First-principles data

r2SCAN molecular dynamics run on fluorinated monoclinic HfO2 (-111) with 18.3 fluorine atoms per square nanometre, after 2.3 replacements per square nanometre of an O atom by 2 fluorine atoms, one impact of a neutral 25 eV Ar atom, target at 0 K, bombarded at normal incidence, line of incidence 1.32 Å from F (1.0 Å above the surface) and 0.56 Å from Hf (0.5 Å deep), depth zero at the highest host atom, negative on the vacuum side (remark: the total energy wasn't well conserved; one trajectory, not a mean) finished: kinetic energy of the target slab 1.2 fs into the simulation = 0.00 eV, kinetic energy of the target slab 7.1 fs into the simulation = 0.00 eV, kinetic energy of the target slab 13 fs into the simulation = 0.04 eV, kinetic energy of the target slab 19 fs into the simulation = 1.01 eV, kinetic energy of the target slab 26.9 fs into the simulation = 5.38 eV, kinetic energy of the target slab 32.9 fs into the simulation = 7.24 eV
r2SCAN meta-GGA run on Ta on Al's site near the interface of amorphous Al2O3 on amorphous InGaZnO4, 0.4 Å into the amorphous Al2O3 from interface 2, at a site bonded to 4 O, Fermi level at the VBM of amorphous InGaZnO4, against bcc Ta and fcc Al (remark: one site in one model; includes a wider rearrangement of the stack; not converged with the cell's size; not checked against measurements) finished: ΔH_f (q = +2) = -2.87 eV
ωB97M-V//ωB97X-D3(BJ) run on intermediate formed when SiH2Cl2 oxidatively adds to RuCl2(CO)2 in the gas phase to afford RuH(SiHCl2)Cl2(CO)2, total spin 0, having both the existing and the new bonds (remark: not checked against measurements) finished: enthalpy change from the free reactants at 298 K = -86.3 kJ mol⁻¹
ωB97M-V//ωB97X-D3(BJ) run on gaseous Ni(N(CH3)2)(tmeda)Cl, tmeda: tetramethylethylenediamine finished: spin multiplicity of the ground state = 3